{"formula": "S4V5", "sg": "I4/m, tetragonal", "xc": "HSE", "computed smallest valence-to-conduction band separation at the same k-point [eV]": 1.05}